Calculated properties

Calculations on ordered YSc3Al0.5Ga0.5N5 (space group P1) with DFT (PBEsol) yield a ΔEf of -1.69 eV atom⁻¹.
With revPBE, we obtain for PtNiGeSi (space group P4mm) (remark: doubtful: it includes the strain energy of another functional's geometry) a ΔEf of -0.29 eV atom⁻¹.
Calculations on ordered GaAs0.5Sb0.5 (space group P3m1) with DFT (PBEsol) (remark: doubtful: it includes the strain energy of another functional's geometry) yield a ΔEf of -0.17 eV atom⁻¹.
Calculations on WC-type MoP with RPBE (remark: doubtful: it includes the strain energy of another functional's geometry) yield a ΔEf of -0.62 eV atom⁻¹.
Calculations on ordered As2S2Te0.5Se0.5 (space group Imm2) with PBEsol+D3 (remark: doubtful: it relaxed to a cell whose proportions differ from the given one's by over 8%) yield a ΔEf of 0.00 eV atom⁻¹.
Calculations on ordered GaTe0.5Se0.5 (space group P63mc) with r2SCAN+D3(BJ) (remark: doubtful: it includes the strain energy of another functional's geometry) yield a ΔEf of -0.52 eV atom⁻¹.
With DFT (PBEsol), we obtain for Fe4Co6MnPdNi4 (space group Fmmm) a ΔEf of 0.02 eV atom⁻¹.
With vdW-DF-C09, we obtain for TiMoTe4 (space group P-6m2) (remark: doubtful: it includes the strain energy of another functional's geometry) a ΔEf of -0.39 eV atom⁻¹.
With rVV10, we obtain for PtMo3Se8 (platinum molybdenum selenide) (space group Pmm2) a ΔEf of -0.37 eV atom⁻¹.
Calculations on Ga2AlAs3 (space group Imm2) with rSCAN (remark: doubtful: it includes the strain energy of another functional's geometry) yield a ΔEf of -0.51 eV atom⁻¹.
With PET-OMat-S (machine-learned potential), we obtain for ordered RbCuCl1.5Br1.5 (space group Cm) a ΔEf of -1.13 eV atom⁻¹.
Experiment gives Ag2Se (P212121) a formation enthalpy of -38 kJ/mol (298 K). Calculations on β-Ag2Se with MACE-MPA-0+D3(BJ) (machine-learned potential) yield a ΔEf of -0.08 eV atom⁻¹.